Computed values

Crystal; Symmetry; Functional; Bulk modulus [GPa]
InAl2SnS6; No. 15; DFT (r2SCAN); 65